We ran r2SCAN+rVV10 on MnGaAlSe4 in I-4 and found that its compression modulus is 41 GPa.
We ran r²SCAN on CaNi₄Cu in P-6m2 and found that its compression modulus is 134 GPa.
When Mg₁₄ZnNiO₁₆ in P4/mmm is calculated with r2SCAN+U, the compression modulus is 171 GPa.
When RbCuF3 in I4/mcm is calculated with r²SCAN, the compression modulus is 51 GPa.
We ran r²SCAN on Hf5Ti in P-62m and found that its compression modulus is 110 GPa.
We ran r²SCAN on Ba₆In₅N in R-3c and found that its compression modulus is 28 GPa.
We ran r²SCAN on ScAu₅ in C2/m and found that its compression modulus is 136 GPa.
When Ag3Bi3InS8 in R-3m is calculated with r²SCAN, the compression modulus is 64 GPa.